Computed values

F at the Σ19 (116)[1-10] symmetric tilt grain boundary in bcc Mo, interstitial, 3.27 solute atoms per nm² | r²SCAN (remark: the solute changed the boundary's structure) | smallest distance between an fluorine atom and any molybdenum atom: 2.15 angstrom | QTAIM (Bader) atomic charge of the F solute: -0.81 e | expansion normal to the boundary relative to the clean boundary: 0.28 angstrom